Simulation summary

bare wurtzite ZnO(10-10), surface Zn atom (bonded to 3 O, and to F of the adsorbate; level with the adsorbate-free surface's top heavy atom) beside the adsorbed product of the step WF6 → WF5* + F*, coverage 0.75 per nm²
functional: r2SCAN on r2SCAN+rVV10 geometries
remark: the product may have lower forms
net Bader charge of the zinc atom in the ground state: 1.32 e
Bader charge of Zn with the core hole (hole charge included): 1.90 e

orthorhombic TiSi₂ (Cmcm), Zn substitutional on Si, the lowest of the inequivalent sites
functional: r²SCAN
Zn Bader charge: -0.15 e
Zn magnetic moment: 0 Bohr magnetons
relaxation volume ΔV_rel: 0.7 Å3
minimum Zn-Si distance: 2.50 Å
minimum Zn-Ti distance: 2.72 Å